Computed values

| Compound | Symmetry | System | Theory | Remark | Result |
|---|---|---|---|---|---|
| As2 Cd2 Eu1 | No. 164 | (0001) surface plane, d_slab = 14.5 Å | SevenNet-l3i5 (machine-learned potential) | - | surface energy 0.38 J/m2 |
| L10 PdAu | No. 123 | - | PW91 | doubtful | density of states within about 0.4 eV of the Fermi level 0.727 states/eV per atom |
| HfPtSSe3 | Pm | - | MACE-MPA-0+D3(BJ) (machine-learned potential) | - | volume 21.7 Å³/atom |
| Se4 Ti1 Zr1 | - | 2D sheet | LDA | - | work function 5.63 eV |